First-principles data

Formula & Case & Functional & DOS near EF (about ±0.4 eV) [states/eV per atom] \\
\hline
AlC2Zr3 MAX phase & Ta substituting for Zr (TaZr) (3-fold site), 1 out of 24 & AM05 & 0.303 \\